According to HSE06 hybrid DFT, TaW2Re4 in No. 107 has a D(E) averaged from about 0.2 eV below to about 0.2 eV above EF of 0.538 states/eV per atom.
At the rSCAN level, Ta4Ru5Al in No. 123 shows a D(E) averaged from about 0.2 eV below to about 0.2 eV above EF of 0.701 states/eV per atom.
According to revTPSS, V5Pd in No. 123 has a D(E) averaged from about 0.2 eV below to about 0.2 eV above EF of 1.111 states/eV per atom.
According to r²SCAN+rVV10, Ni2AuAgSb4 in No. 10 has a D(E) averaged from about 0.2 eV below to about 0.2 eV above EF of 0.350 states/eV per atom.
According to rSCAN, RhCoAl2 in No. 225 has a D(E) averaged from about 0.2 eV below to about 0.2 eV above EF of 0.344 states/eV per atom and a Fermi velocity averaged over the Fermi surface of 4.039 10⁵ m/s.
At the DFT-LDA level, dimanganese boride in No. 140 (biaxially strained by +1.5% in the (001) plane) shows a D(E) averaged from about 0.2 eV below to about 0.2 eV above EF of 0.784 states/eV per atom.
According to DFT (PBEsol), WTa2Mo2C5 in No. 160 has a D(E) averaged from about 0.2 eV below to about 0.2 eV above EF of 0.473 states/eV per atom.
According to WC, Cu5Al4 in No. 139 (under uniaxial strain of -2% in the [100] direction) has a D(E) averaged from about 0.2 eV below to about 0.2 eV above EF of 0.317 states/eV per atom.
According to HSE06 hybrid DFT, CdPt4PdSb in No. 123 has a D(E) averaged from about 0.2 eV below to about 0.2 eV above EF of 0.252 states/eV per atom.
According to optPBE-vdW, Cu6InSn in No. 187 has a D(E) averaged from about 0.2 eV below to about 0.2 eV above EF of 0.312 states/eV per atom.
According to DFT (PBEsol), NbW2CN2 in No. 38 (under uniaxial strain of -3% in the [100] direction) has a D(E) averaged from about 0.2 eV below to about 0.2 eV above EF of 0.302 states/eV per atom, a total energy per atom referenced to zero strain of 24.12 meV atom⁻¹ and a stress along the uniaxial loading direction (positive for tension) of -24.72 GPa.
According to DFT (PBEsol), Sr2LiPd4Sb3 in No. 115 (remark: doubtful) has a D(E) averaged from about 0.2 eV below to about 0.2 eV above EF of 0.400 states/eV per atom.